DFT results

With r2SCAN+rVV10, we obtain for the (010) facet of NaTlS<sub>3</sub> in Cmc2<sub>1</sub>, #36 a surface energy σ of 0.35 J/m2. Calculations on the (21-30) facet of CaIr<sub>3</sub>B<sub>2</sub> in P6/mmm, #191 with r2SCAN meta-GGA yield a surface energy σ of 2.39 J/m2. With r2SCAN meta-GGA, we obtain for the (110) facet of ScAu<sub>8</sub> in I4/mmm, #139 a surface energy σ of 0.88 J/m2. Calculations on the (114) facet of HfVGe in I4/mmm, #139 with GGA-PBEsol yield a surface energy σ of 2.33 J/m2. With r2SCAN meta-GGA, we obtain for the (321) facet of Fe<sub>7</sub>Co in Im-3m, #229 a surface energy σ of 2.70 J/m2. With r2SCAN meta-GGA, we obtain for the (0001) facet of SrCa<sub>2</sub>(CO<sub>3</sub>)<sub>3</sub> in P31c, #159 (remark: may be polar) a surface energy σ of 2.14 J/m2. With r2SCAN+rVV10, we obtain for the (40-1) facet of As<sub>2</sub>Se<sub>2</sub>S in C2/m, #12 a surface energy σ of 0.28 J/m2. Calculations on the (20-1) surface of Hf3Zr2Ni2 in C2/m (no spin) with r2SCAN meta-GGA yield a surface energy σ of 1.94 J/m2. Calculations on the (211) facet of A15 Ti<sub>3</sub>Ir with r2SCAN meta-GGA yield a surface energy σ of 2.08 J/m2. Calculations on the (0001) facet of Mn<sub>3</sub>Nb<sub>6</sub>O<sub>11</sub> in P-3m1, #164 with r2SCAN meta-GGA (remark: may be polar) yield a surface energy σ of 1.21 J/m2. With r2SCAN meta-GGA, we obtain for the (110) surface of Ti5Sb in C2/m a surface energy σ of 1.63 J/m2. Calculations on the (110) facet of InAlN<sub>2</sub> in Pmc2<sub>1</sub>, #26 with r2SCAN meta-GGA yield a surface energy σ of 1.73 J/m2. With r2SCAN+rVV10, we obtain for a (1 0 0)-oriented Ba₂AlSbS₅ surface in Pnma a surface energy σ of 0.48 J/m2. With r2SCAN meta-GGA, we obtain for Ag₂HgSnSeS₃(010) surface in Cm, #8 a surface energy σ of 0.34 J/m2. With r2SCAN meta-GGA, we obtain for the (10-12) facet of V<sub>2</sub>CP MAX phase a surface energy σ of 2.16 J/m2. Calculations on the (211) surface of scheelite-type YVO4 in I41/a with r2SCAN meta-GGA yield a surface energy σ of 1.03 J/m2. Calculations on the (011) facet of Li<sub>2</sub>Sn(OH)<sub>6</sub> in P2<sub>1</sub>/c, #14 with r2SCAN meta-GGA yield a surface energy σ of 0.37 J/m2. With r2SCAN meta-GGA, we obtain for the (001) facet of Sr<sub>2</sub>YTaO<sub>6</sub> in I4/m, #87 a surface energy σ of 1.24 J/m2. Calculations on the (11-1) facet of MgAu<sub>2</sub>SnS<sub>4</sub> in P2, #3 with r2SCAN meta-GGA yield a surface energy σ of 0.27 J/m2. With r2SCAN meta-GGA, we obtain for the (112) facet of Cu<sub>2</sub>MnGeTe<sub>4</sub> in I-42m, #121 (remark: may be polar) a surface energy σ of 0.37 J/m2. With r2SCAN meta-GGA, we obtain for the (201) facet of NdNiSn in Pnma, #62 (NM calculation) a surface energy σ of 1.14 J/m2. Calculations on the (101) surface of BeFeTe2 in P-4m2 with r2SCAN+rVV10 (remark: may be polar) yield a surface energy σ of 0.58 J/m2. Calculations on the (210) facet of Sr<sub>3</sub>Rh<sub>4</sub>Pb<sub>13</sub> in Pm-3n, #223 with r2SCAN meta-GGA yield a surface energy σ of 0.65 J/m2. Calculations on the (10-11) surface of SrAl2Sb2O7 in R32 with r2SCAN meta-GGA yield a surface energy σ of 0.93 J/m2. Calculations on the (10-11) facet of SrAl<sub>2</sub>As<sub>2</sub>O<sub>7</sub> in R32, #155 with r2SCAN meta-GGA yield a surface energy σ of 0.76 J/m2. Calculations on the (0001) facet of Rb<sub>6</sub>Au<sub>2</sub>Se in R-3m, #166 with r2SCAN+rVV10 yield a surface energy σ of 0.14 J/m2. Calculations on the (101) facet of ZnSnAsP in I2<sub>1</sub>2<sub>1</sub>2<sub>1</sub>, #24 with r2SCAN+rVV10 yield a surface energy σ of 0.85 J/m2. Calculations on the (11-1) surface of Ag2B2TeSe3 in C2 with r2SCAN meta-GGA yield a surface energy σ of 0.21 J/m2. Calculations on the (331) facet of KBaP in F-43m, #216 with r2SCAN meta-GGA (remark: may be polar) yield a surface energy σ of 0.41 J/m2. Calculations on the (001) facet of Ta<sub>2</sub>Cr<sub>2</sub>C<sub>3</sub> in C2/m, #12 with r2SCAN meta-GGA yield a surface energy σ of 2.08 J/m2. Calculations on the (11-3) surface of ErNiO3 in Pnma with r2SCAN meta-GGA yield a surface energy σ of 1.55 J/m2. Calculations on the (001) facet of FePd<sub>4</sub>Pt<sub>5</sub> in Cmmm, #65 with r2SCAN meta-GGA yield a surface energy σ of 2.01 J/m2.